With r²SCAN, we obtain for BaCu2Zn9 in I41/amd a mean Bader charge (Ba) of 1.15 e, a mean Bader charge (Cu) of -0.36 e and a mean Bader charge (Zn) of -0.05 e.

Calculations on kesterite Cu2GeTe4Zn with r²SCAN+rVV10 yield a mean Bader charge (Cu) of 0.21 e, a mean Bader charge (Zn) of 0.55 e, a mean Bader charge (Ge) of 0.43 e and a mean Bader charge (Te) of -0.35 e.

With r²SCAN, we obtain for Ba2Ga3In4Sn in P-4m2 a mean Bader charge (Ba) of 1.26 e, a mean Bader charge (In) of -0.18 e, a mean Bader charge (Ga) of -0.46 e and a mean Bader charge (Sn) of -0.43 e.

With r²SCAN+rVV10, we obtain for Ta4CTe8 in Pbam a mean Bader charge (Ta) of 1.38 e, a mean Bader charge (C) of -2.06 e and a mean Bader charge (Te) of -0.43 e.

Calculations on O4PdS in C2/c with r²SCAN yield a mean Bader charge (Pd) of 1.08 e, a mean Bader charge (S) of 4.05 e and a mean Bader charge (O) of -1.28 e.

With r²SCAN, we obtain for Au3Sc5 in P63/mcm a mean Bader charge (Sc) of 1.40 e and a mean Bader charge (Au) of -2.32 e.

Calculations on As3PuZn3 in R-3 with r²SCAN yield a mean Bader charge (Pu) of 1.54 e, a mean Bader charge (Zn) of 0.55 e and a mean Bader charge (As) of -1.06 e.

With r²SCAN, we obtain for CuGe2P3 in Imm2 a mean Bader charge (Cu) of 0.27 e, a mean Bader charge (Ge) of 0.73 e and a mean Bader charge (P) of -0.57 e.

Calculations on SrMoO3(SeO3) in P-1 with r²SCAN yield a mean Bader charge (Sr) of 1.69 e, a mean Bader charge (Mo) of 2.83 e, a mean Bader charge (Se) of 2.10 e and a mean Bader charge (O) of -1.10 e.

Calculations on Au3CaGa in Pa-3 with r²SCAN yield a mean Bader charge (Ca) of 1.45 e, a mean Bader charge (Au) of -0.66 e and a mean Bader charge (Ga) of 0.55 e.

With r²SCAN, we obtain for EuFeOSe in P4/nmm a mean Bader charge (Eu) of 1.83 e, a mean Bader charge (Fe) of 0.64 e, a mean Bader charge (O) of -1.33 e and a mean Bader charge (Se) of -1.14 e.

With r²SCAN, we obtain for K3AgF7 in Cm a mean Bader charge (K) of 0.90 e, a mean Bader charge (Ag) of 1.77 e and a mean Bader charge (F) of -0.64 e.

With r²SCAN, we obtain for BiGaO5Zr in C2/c a mean Bader charge (Bi) of 2.02 e, a mean Bader charge (Ga) of 1.93 e, a mean Bader charge (Zr) of 2.70 e and a mean Bader charge (O) of -1.33 e.

With r²SCAN, we obtain for As2Se4Sn in Cmcm a mean Bader charge (Sn) of 0.92 e, a mean Bader charge (As) of 0.63 e and a mean Bader charge (Se) of -0.54 e.

With r²SCAN, we obtain for Ga3La5 in I4/mcm a mean Bader charge (La) of 0.99 e and a mean Bader charge (Ga) of -1.66 e.

Calculations on C34H28Cl4Cu2N2O8 in P-1 with r²SCAN+rVV10 yield a mean Bader charge (N) of -1.30 e, a mean Bader charge (H) of 0.08 e, a mean Bader charge (Cu) of 1.20 e, a mean Bader charge (C) of 0.25 e, a mean Bader charge (O) of -1.21 e and a mean Bader charge (Cl) of -0.24 e.